Simulation summary

formula	symmetry	system	functional	remark	substitutional energy [eV]
In2Ga4P3As3	P1, no. 1	Cd substitutional on In (Cd_In) (next to 2 As and 2 P), 1 out of 4	r2SCAN+SOC	doubtful: it includes the strain energy of another functional's geometry	0.81
LiNbO2	P63/mmc	Sb substituting for Li, 1 in 8	PBEsol	-	7.86
intermetallic Ba2CuZn3Sn4	C222, no. 21	Al substitutional on Sn (Al_Sn) (site 1 of 3), 1 out of 12	HSE06	doubtful	0.37
tantalum boride (Ta3B2)	P4/mbm, no. 127	P substitutional on B (P_B), 1 out of 12	PBEsol	-	-0.29